Simulation summary

Al(CH₃)₂Cl₂(a) → Al(CH₃)Cl₂(a) + CH₃(a) at the Al-terminated Al₃Ti(110) surface by harmonic transition-state theory on r²SCAN+rVV10//rev-vdW-DF2 (remark: the same calculation in rev-vdW-DF2 missed its lab check on barriers) → log₁₀ of the forward rate constant kf (s⁻¹) at 200 °C 1.5, log₁₀ of the forward rate constant kf (s⁻¹) at 300 °C 3.5, log₁₀ of the forward rate constant kf (s⁻¹) at 400 °C 5.0, log10 of the backward rate constant in site⁻¹ s⁻¹ at 300 °C and unit coverages -0.2
Ru(PF₃)₄(a) → Ru(PF₃)₃(a) + PF₃(a) at the Al-terminated RuAl(100) surface by harmonic transition-state theory on rev-vdW-DF2 (remark: this method missed its lab check on barriers) → log₁₀ of the forward rate constant kf (s⁻¹) at 200 °C 2.3, log₁₀ of the forward rate constant kf (s⁻¹) at 300 °C 4.3, log₁₀ of the forward rate constant kf (s⁻¹) at 400 °C 5.6
CH* → C* + H* on Al/Co-terminated CoAl(110) by harmonic transition-state theory on optB88-vdW//rev-vdW-DF2 (remark: the same calculation in rev-vdW-DF2 missed its lab check on barriers) → log₁₀ of the forward rate constant kf (s⁻¹) at 200 °C 3.8, log₁₀ of the forward rate constant kf (s⁻¹) at 300 °C 5.4, log₁₀ of the forward rate constant kf (s⁻¹) at 400 °C 6.6
dissociation step Mo(NH₃)Cl₃(ad) → MoCl₃(ad) + NH₃(ad) on β-Mo₂N(001) with mixed Mo/N termination by harmonic transition-state theory on r²SCAN+rVV10//rev-vdW-DF2 (remark: the same calculation in rev-vdW-DF2 missed its lab check on barriers; may include the slab's own magnetism; the barrier may be far too high, as the path may not begin at the reactant's lowest pose) → log₁₀ of the forward rate constant kf (s⁻¹) at 200 °C 7.7, log₁₀ of the forward rate constant kf (s⁻¹) at 300 °C 8.5, log₁₀ of the forward rate constant kf (s⁻¹) at 400 °C 9.1
step in which adsorbed RuCl₂(CO)₃ and adsorbed H react to give adsorbed RuCl(CO)₃ and adsorbed HCl on Ru(0001) by harmonic transition-state theory on rev-vdW-DF2 (remark: this method missed its lab check on barriers; only an estimate, as no saddle converged) → base-10 logarithm of the per-site forward rate constant in s⁻¹ at 200 °C and unit coverages -5.7, base-10 logarithm of the per-site forward rate constant in s⁻¹ at 300 °C and unit coverages -2.4, base-10 logarithm of the per-site forward rate constant in s⁻¹ at 400 °C and unit coverages -0.1, log10 of the backward rate constant in site⁻¹ s⁻¹ at 300 °C and unit coverages 7.2
elementary step MoBr₂* + * → MoBr* + Br* on tetragonal MoSi₂(112) with Si termination by harmonic transition-state theory on optB88-vdW//rev-vdW-DF2 (remark: the same calculation in rev-vdW-DF2 missed its lab check on barriers) → log₁₀ of the forward rate constant kf (s⁻¹) at 200 °C 7.2, log₁₀ of the forward rate constant kf (s⁻¹) at 300 °C 8.2, log₁₀ of the forward rate constant kf (s⁻¹) at 400 °C 8.8, log10 of the backward rate constant in site⁻¹ s⁻¹ at 300 °C and unit coverages 7.1
IrH(CO)₂* → Ir(CO)₂* + H* on Ir(111) by harmonic transition-state theory on rev-vdW-DF2 (remark: this method missed its lab check on barriers) → log₁₀ of the forward rate constant kf (s⁻¹) at 200 °C 10.9, log₁₀ of the forward rate constant kf (s⁻¹) at 300 °C 11.2, log₁₀ of the forward rate constant kf (s⁻¹) at 400 °C 11.4, log10 of the backward rate constant in site⁻¹ s⁻¹ at 300 °C and unit coverages 11.2
scission of chemisorbed HCO into adsorbed CO and adsorbed H on CsCl-type RuSi(110) with Ru/Si termination by harmonic transition-state theory on RPBE//rev-vdW-DF2 (remark: the saddle is mainly another motion than the bond's breaking) → log₁₀ of the forward rate constant kf (s⁻¹) at 200 °C 11.7, log₁₀ of the forward rate constant kf (s⁻¹) at 300 °C 12.1, log₁₀ of the forward rate constant kf (s⁻¹) at 400 °C 12.4, log10 of the backward rate constant in site⁻¹ s⁻¹ at 300 °C and unit coverages 0.6
reaction Rh(acac)(CO)* → Rh(CO)* + acac* on Al/Rh-terminated RhAl(110), acac: acetylacetonate by harmonic transition-state theory on optB88-vdW//rev-vdW-DF2 (remark: the same calculation in rev-vdW-DF2 missed its lab check on barriers) → log₁₀ of the forward rate constant kf (s⁻¹) at 200 °C 7.2, log₁₀ of the forward rate constant kf (s⁻¹) at 300 °C 8.4, log₁₀ of the forward rate constant kf (s⁻¹) at 400 °C 9.2, log10 of the backward rate constant in site⁻¹ s⁻¹ at 300 °C and unit coverages 11.2
SiN(CH₃)₂* + H* → HN(CH₃)₂* + Si* on NiSi₂ (111), Si-terminated surface by harmonic transition-state theory on r²SCAN+rVV10//rev-vdW-DF2 (remark: the same calculation in rev-vdW-DF2 missed its lab check on barriers; the saddle is only one stage's, and another may be higher; DFT didn't follow the whole path) → base-10 logarithm of the per-site forward rate constant in s⁻¹ at 200 °C and unit coverages 2.9, base-10 logarithm of the per-site forward rate constant in s⁻¹ at 300 °C and unit coverages 4.8, base-10 logarithm of the per-site forward rate constant in s⁻¹ at 400 °C and unit coverages 6.2, log10 of the backward rate constant in site⁻¹ s⁻¹ at 300 °C and unit coverages 6.5
reaction Ni(CH3C(CH2)CH3)(tmeda)Cl* → Ni(tmeda)Cl* + CH3C(CH2)CH3* on Al/Ni-terminated NiAl(110), tmeda: tetramethylethylenediamine by harmonic transition-state theory on RPBE//rev-vdW-DF2 (remark: further bonds break past the saddle) → log₁₀ of the forward rate constant kf (s⁻¹) at 200 °C 4.7, log₁₀ of the forward rate constant kf (s⁻¹) at 300 °C 6.3, log₁₀ of the forward rate constant kf (s⁻¹) at 400 °C 7.4, log10 of the backward rate constant in site⁻¹ s⁻¹ at 300 °C and unit coverages 1.7
reaction CH3CH(CH3)NC(CH3)(O)NCH(CH3)CH3* → iPr-amd* + O* on Cu(111), iPr-amd: N,N'-diisopropylacetamidinate by harmonic transition-state theory on r²SCAN+rVV10//rev-vdW-DF2 (remark: the same calculation in rev-vdW-DF2 missed its lab check on barriers) → log₁₀ of the forward rate constant kf (s⁻¹) at 200 °C 12.3, log₁₀ of the forward rate constant kf (s⁻¹) at 300 °C 12.4, log₁₀ of the forward rate constant kf (s⁻¹) at 400 °C 12.4, log10 of the backward rate constant in site⁻¹ s⁻¹ at 300 °C and unit coverages -0.5